Computed values

According to PET-OMAD-S (machine-learned potential), Mg2PtLi [P6_3/mmc, no. 194] has a lowest zone-center optical phonon frequency (negative if imaginary) of 63.97 cm⁻¹.
At the DFT-PBEsol level, Ca3AsSb [Pm-3m, no. 221] (-1.2% [110] uniaxial strain) shows a lowest zone-center optical phonon frequency (negative if imaginary) of -62.83 cm⁻¹.
At the r2SCAN+rVV10 level, epsilon-Fe (biaxially strained by +1.5% in the (0001) plane) shows a lowest zone-center optical phonon frequency (negative if imaginary) of 242.5 cm⁻¹.
At the Stillinger-Weber (force field) level, CdZnSeTe [R3m, no. 160] (+2.4% equibiaxial strain in (10-10), other strain components zero) shows a lowest zone-center optical phonon frequency (negative if imaginary) of 67.78 cm⁻¹.
At the DFT-PBE level, NaYbS2 [R-3m] shows a lowest zone-center optical phonon frequency (negative if imaginary) of 115.4 cm⁻¹, a ⟨ε∞⟩ of 5.122, a zero-frequency electronic refractive index (directional average) of 2.263 and a birefringence (ne − no) of -0.298.
At the PET-OMAD-S (machine-learned potential) level, VMoSe5 [I4mm] shows a lowest zone-center optical phonon frequency (negative if imaginary) of -25.71 cm⁻¹.
At the PET-OMat-S+D3(BJ) (machine-learned potential) level, chalcopyrite CuInSe2 [I-42d, no. 122] (+1.5% equibiaxial strain in (001), other strain components zero) shows a lowest zone-center optical phonon frequency (negative if imaginary) of 52.10 cm⁻¹.
At the MACE-MPA-0 (machine-learned potential) level, MgSnN2 [P3m1, no. 156] (at p = 8 GPa) shows a lowest zone-center optical phonon frequency (negative if imaginary) of 120.4 cm⁻¹.
According to DFT-PBEsol, GeSi3 [C2/m, no. 12] (at p = 4 GPa) has a lowest zone-center optical phonon frequency (negative if imaginary) of 80.29 cm⁻¹.
At the DFT-PBE level, YAl3N4 [P3m1, no. 156] (in the unit cell of InAl3N4) shows a lowest zone-center optical phonon frequency (negative if imaginary) of 71.77 cm⁻¹ and a ⟨ε∞⟩ of 5.674.
According to PBE+D3(BJ), BCT-ZnO has a lowest zone-center optical phonon frequency (negative if imaginary) of 36.93 cm⁻¹.
At the PET-OMat-S+D3(BJ) (machine-learned potential) level, WMoS2Te2 [P3m1, no. 156] (+4.5% equibiaxial strain in (0001), other strain components zero) shows a lowest zone-center optical phonon frequency (negative if imaginary) of 22.29 cm⁻¹.
At the DFT-PBEsol level, YSc2InN4 [I-4m2, no. 119] (biaxially strained by +1.5% in the (001) plane) shows a lowest zone-center optical phonon frequency (negative if imaginary) of 95.82 cm⁻¹.
At the DFT-r2SCAN level, MgAg2 [Immm, no. 71] (-2.25% strain along the [001] axis, no transverse cell relaxation) shows a lowest zone-center optical phonon frequency (negative if imaginary) of 111.4 cm⁻¹.
According to DFT-PBEsol, CuO [P6_3mc, no. 186] has a lowest zone-center optical phonon frequency (negative if imaginary) of 66.58 cm⁻¹.
At the SevenNet-l3i5 (machine-learned potential) level, CdZnO2 [P-4m2, no. 115] shows a lowest zone-center optical phonon frequency (negative if imaginary) of 95.86 cm⁻¹.
At the PET-MAD-S 1.6 (machine-learned potential) level, ZrSi5Ge6 [P3m1] shows a lowest zone-center optical phonon frequency (negative if imaginary) of -31.16 cm⁻¹.
At the PET-OMat-S (machine-learned potential) level, Pt5CoSi2Ge [Amm2, no. 38] shows a lowest zone-center optical phonon frequency (negative if imaginary) of 35.30 cm⁻¹.
At the DFT-PBEsol level, cubic TiS2 [Fd-3m] shows a lowest zone-center optical phonon frequency (negative if imaginary) of 70.51 cm⁻¹.
According to rVV10, CdGe2Cl6 [P-3m1, no. 164] has a lowest zone-center optical phonon frequency (negative if imaginary) of 21.28 cm⁻¹.
According to DFT-PBE, HgZn3S4 [P3m1, no. 156] (biaxially strained by +1.5% in the (0001) plane) has a lowest zone-center optical phonon frequency (negative if imaginary) of 32.00 cm⁻¹.
According to DFT-PBEsol, WNi2Al [Fm-3m, no. 225] (at p = 16 GPa) has a lowest zone-center optical phonon frequency (negative if imaginary) of 183.9 cm⁻¹.
According to DFT-PBEsol, Al5P4As [Imm2] (-2% uniaxial strain along [100]) has a lowest zone-center optical phonon frequency (negative if imaginary) of 83.99 cm⁻¹.
According to MACE-MPA-0 (machine-learned potential), CaMg4Zr [P-6m2, no. 187] has a lowest zone-center optical phonon frequency (negative if imaginary) of 74.19 cm⁻¹.
According to DFT-PBEsol, orthorhombic Ca2Si [Pnma, no. 62] (applied [100]–[010] shear of +3.6%) has a lowest zone-center optical phonon frequency (negative if imaginary) of 93.03 cm⁻¹.
At the Stillinger-Weber (force field) level, Cd2SeTe [R3m, no. 160] (biaxially strained by +1% in the (0001) plane) shows a lowest zone-center optical phonon frequency (negative if imaginary) of 62.44 cm⁻¹.
According to WC, a nanosheet of PbO (biaxial in-plane strain ε = +1.5%) has a lowest zone-center optical phonon frequency (negative if imaginary) of 79.06 cm⁻¹.
According to PET-OMAD-S (machine-learned potential), K4ZnSbAs [R3m, no. 160] has a lowest zone-center optical phonon frequency (negative if imaginary) of 25.19 cm⁻¹.
According to PBE+D3(BJ), wurtzite CdO has a lowest zone-center optical phonon frequency (negative if imaginary) of 53.01 cm⁻¹.
At the DFT-PBE level, MgZnO2 [P3m1, no. 156] shows a lowest zone-center optical phonon frequency (negative if imaginary) of 129.8 cm⁻¹ and a ⟨ε∞⟩ of 3.767.
At the DFT-PBEsol level, CdHgSTe [P3m1, no. 156] (biaxially strained by -0.5% in the (0001) plane) shows a lowest zone-center optical phonon frequency (negative if imaginary) of 20.70 cm⁻¹.
According to CHGNet 0.3.0 (machine-learned potential), BN [F-43m] (-1.5% uniaxial strain along [111]) has a lowest zone-center optical phonon frequency (negative if imaginary) of 754.1 cm⁻¹.